Simulation summary

- alpha-cristobalite SiO₂ (101) surface carrying 4.9 × 10¹⁴ single silanols/cm², band of the antisymmetric Ta-O stretch of OH bonded to Ta (mixed with the bend of OH bonded to Ta; one mode per cell) at the reacting site before the step Ta-O-H* + HfCl4 → Ta-O-HfCl3* + HCl (earlier: TaCl5 binds at O-H and loses Cl as HCl, then H2O replaces the grafted group's Cl with OH, releasing HCl (four times)), cell area 1.6 nm²: GGA-PBEsol (remark: such values missed their lab check in r2SCAN+rVV10) harmonic wavenumber 522 1/cm